DFT results

According to HSE06@PBE, the Pb₂SeTe(001) surface [P-1] (slab thickness = 21.8 Å) has an E_vac − E_VBM of 4.35 eV.
At the PBEsol level, the (001) surface of ZrTiO4 [P2/c] (10.2 Å film) shows an E_vac − E_VBM of 6.15 eV.
According to RPBE, the (100) surface of In3Ga2P3As2 [Imm2] (8.3 Å film) has an E_vac − E_VBM of 4.88 eV.
At the PBE level, the (010) surface of PdSeS [P21/c] (5.8 Å film) shows an E_vac − E_VBM of 5.15 eV.
According to LDA, the CsBrF(110) surface [I4/mmm] (slab thickness = 12.1 Å) has an E_vac − E_VBM of 5.83 eV.
At the PBEsol level, the GaInAsBi(11-20) surface [P3m1] (slab thickness = 8.7 Å) shows an E_vac − E_VBM of 4.49 eV.
According to r2SCAN, the β-Ga₂O₃(100) surface [C2/m] (slab thickness = 17.9 Å) has an E_vac − E_VBM of 7.31 eV.
According to LDA, a 2D form of HfS₂ has an E_vac − E_VBM of 6.56 eV.